crystal, symmetry, functional, density [g/cm³], energy above competing phases [meV/atom], cohesive energy [eV/atom], states at Fermi level [per eV per atom]
Li4Ag2PbSi, R-3m, r2SCAN+rVV10, 6.06, 27, 2.84, 0.15